Simulation summary

U2KO6 (space group No. 99) by harmonic phonons (r²SCAN+U, with PBEsol+U's Born charges) → minimum Γ-point optical phonon frequency using r2SCAN with a Hubbard U correction (imaginary modes negative) 66 1/cm, highest Γ-point phonon frequency without LO-TO splitting (r2SCAN+U) 753 1/cm, lowest vibrational frequency among modes that double the unit cell (r2SCAN with Hubbard U, negative for an unstable mode) -137 1/cm, largest imaginary phonon frequency (r2SCAN+U, reported as negative, 0 if none) -137 1/cm, maximum phonon frequency (r2SCAN+U) 839 1/cm